Q: What does r²SCAN on HSE06 geometries give for N at the O position adjacent to a missing O atom in ordered Hf0.5Zr0.5O2 in #7 (polar orthorhombic phase, Hf and Zr in alternate (001) planes, charge 0, spin 1/2, on the O site with 1 Hf and 2 Zr at a mean 2.11 Å and the O site with 2 Hf and 2 Zr at a mean 2.19 Å, about C1 symmetry, nucleus: N with 2 Zr at 2.07 to 2.23 Å and 2 Hf at 2.13 to 2.15 Å, part of the defect, 4.47 Å from the atom with the most spin) (remark: the sign means little, as η is near 1)?
A: The ¹⁴N nuclear quadrupole coupling constant is -0.68 MHz.

Q: What does r²SCAN on HSE06 geometries give for a C interstitial defect in wurtzite AlN in #186 (charge +3, spin 1/2, about C3v symmetry, nucleus: N with 1 C at 1.47 Å and 3 Al at 1.94 to 2.01 Å, 1.47 Å from the atom with the most spin, mean of 3 alike) (remark: this charge is never the stable one; a lower, rearranged state exists)?
A: The ¹⁴N nuclear quadrupole coupling constant is 3.54 MHz and the ∫(ρ↑ − ρ↓) dV over the atom's Voronoi cell is 0.088 electrons.

Q: What does DD-PBE0 on HSE06 geometries give for N on O's site next to a vacancy of O in HfO2 in Pca21 (charge 0, spin 1/2, on the O site with 3 Hf at a mean 2.10 Å and the O site with 4 Hf at a mean 2.18 Å, about C1 symmetry, nucleus: N with 4 Hf at 2.07 to 2.21 Å, part of the defect, 4.47 Å from the atom with the most spin) (remark: the electron may be partly the host's own; the sign means little, as η is near 1)?
A: The ¹⁴N nuclear quadrupole coupling constant is -0.75 MHz.

Task: estimate the r²SCAN on HSE06 geometries result for Y at the Si position in beta-Si3N4 in #176 (charge +1, spin 1, about Cs symmetry, nucleus: N with 2 Si at 1.68 Å and 1 Y at 2.20 Å, 3.0 Å from the atom with the most spin).
Answer: ¹⁴N nuclear quadrupole coupling constant 1.56 MHz and ∫(ρ↑ − ρ↓) dV over the atom's Voronoi cell 0.037 electrons

Q: What does DD-PBE0 on HSE06 geometries give for a Ga antisite on the N site in wurtzite GaN (charge 0, spin 1, about C3v symmetry, nucleus: N with 4 Ga at 1.92 to 1.97 Å, 3.39 Å from the atom with the most spin, mean of 3 alike) (remark: the sign means little, as η is near 1)?
A: The ¹⁴N nuclear quadrupole coupling constant is 0.53 MHz.

Q: What does r²SCAN on HSE06 geometries give for Cu at the Si position in N2 O1 Si2 in #36 (charge +1, spin 2, about C1 symmetry, nucleus: N with 2 Si at 1.74 to 1.75 Å and 1 Cu at 1.88 Å, 1.88 Å from the atom with the most spin)?
A: The ¹⁴N nuclear quadrupole coupling constant is 2.21 MHz and the ∫(ρ↑ − ρ↓) dV over the atom's Voronoi cell is 0.631 electrons.

Task: estimate the r²SCAN on HSE06 geometries result for a Ga antisite on the Zn site adjacent to N at the O position in Ga1 In1 O4 Zn1 in #10 (Ga and Zn ordered in rows, charge +1, spin 1/2, on the O site with 2 Ga and 2 Zn at a mean 2.03 Å, about Cs symmetry, nucleus: N with 3 Ga at 1.93 to 1.96 Å, part of the defect and with the most spin).
Answer: ¹⁴N nuclear quadrupole coupling constant 3.88 MHz and ∫(ρ↑ − ρ↓) dV over the atom's Voronoi cell 0.821 electrons

Task: estimate the r²SCAN on HSE06 geometries result for a missing B atom adjacent to a H interstitial defect in h-BN in #194 (at the measured lattice, charge -1, spin 1/2, about C2v symmetry, nucleus: N with 1 H at 1.02 Å and 2 B at 1.40 Å, 2.7 Å from the atom with the most spin).
Answer: ¹⁴N nuclear quadrupole coupling constant -0.15 MHz and ∫(ρ↑ − ρ↓) dV over the atom's Voronoi cell -0.004 electrons

Q: What does r²SCAN on HSE06 geometries give for B at the Si position adjacent to N at the O position in low quartz (SiO2) (charge +1, spin 1/2, about C1 symmetry, nucleus: N with 1 O at 1.33 Å, 1 B at 1.54 Å and 1 Si at 1.89 Å, part of the defect and with the most spin)?
A: The ¹⁴N nuclear quadrupole coupling constant is 4.96 MHz and the ∫(ρ↑ − ρ↓) dV over the atom's Voronoi cell is 0.658 electrons.

Q: What does r²SCAN on HSE06 geometries give for N on Si's site in diamond cubic Si in Fd-3m (charge 0, spin 1/2, about C3v symmetry, nucleus: N with 3 Si at 1.84 Å, part of the defect, 3.14 Å from the atom with the most spin)?
A: The ¹⁴N nuclear quadrupole coupling constant is -2.98 MHz and the ∫(ρ↑ − ρ↓) dV over the atom's Voronoi cell is 0.071 electrons.

Q: What does r²SCAN on HSE06 geometries give for N at the O position adjacent to a missing O atom in rutile GeO2 (charge +2, spin 1/2, about C2v symmetry, nucleus: N with 3 Ge at 1.86 to 2.11 Å, part of the defect and with the most spin)?
A: The ¹⁴N nuclear quadrupole coupling constant is 2.56 MHz and the ∫(ρ↑ − ρ↓) dV over the atom's Voronoi cell is 0.870 electrons.

Task: estimate the r²SCAN on HSE06 geometries result for N at the O position adjacent to a missing O atom in β-Ga2O3 (charge +2, spin 1/2, on the O site with 4 Ga at a mean 2.01 Å and the O site with 3 Ga at a mean 1.87 Å, about C1 symmetry, nucleus: N with 3 Ga at 1.89 to 1.93 Å, part of the defect and with the most spin).
Answer: ¹⁴N nuclear quadrupole coupling constant 3.80 MHz and ∫(ρ↑ − ρ↓) dV over the atom's Voronoi cell 0.862 electrons

Q: What does r²SCAN on HSE06 geometries give for As at the Si position adjacent to a N interstitial defect in 4H-SiC in #186 (4H polytype, charge +1, spin 1/2, on the quasi-cubic site of Si, about C1 symmetry, nucleus: N with 1 C at 1.35 Å and 2 Si at 1.70 to 1.72 Å, part of the defect, 1.35 Å from the atom with the most spin)?
A: The ¹⁴N nuclear quadrupole coupling constant is -3.39 MHz and the ∫(ρ↑ − ρ↓) dV over the atom's Voronoi cell is 0.076 electrons.